formula  symmetry  functional  bulk modulus B_0 [GPa]
Sm2W2C3  C2/m  r²SCAN  170
ordered Cd0.8Zn0.2S  I-4m2, #119  r2SCAN+rVV10  66
In7MnMg8F40  C2, #5  r²SCAN  89
TiPb3O5  P21, #4  r²SCAN  25
NdHBr2  P63/mmc  r2SCAN+rVV10  28
NbScO2  P21/m, #11  r²SCAN  144
Al2NbTi3C2  P3m1, #156  GGA-PBEsol  157
PdSn2  Pnnm  r²SCAN  83